DFT results

At the HSE06+D3 level, CBr4 (space group Cmc21, No. 36) shows a calculated E_gap of 4.41 eV.
At the PBEsol+DMFT level, MnNiTe2O8 (space group P-3m1, No. 164) (lattice parameters set to MnNiSe2O8 values) shows a calculated E_gap of 2.90 eV.
According to HSE06 hybrid DFT, Hf5Au3 (space group P4/mmm) has a calculated E_gap of 0.00 eV.
According to HISS, SrRuTeO6 (space group P312, No. 149) ((0001) in-plane biaxial strain of -0.75%) has a calculated E_gap of 2.99 eV.
At the HISS level, C10H10Br4 (space group P21/c) (at 6 GPa) shows a calculated E_gap of 3.85 eV.
According to HSE06+D3, SbAs3Se2Te4 (space group Pm, No. 6) has a calculated E_gap of 0.47 eV.
According to r2SCAN+D3(BJ), Zr3S2Se2Te2 (space group P3m1, No. 156) (lattice parameters set to Mo3S2Se2Te2 values) has a calculated E_gap of 0.00 eV.
At the HSE06 hybrid DFT level, CoAl6Ge2 (space group P-6, No. 174) shows a calculated E_gap of 0.00 eV.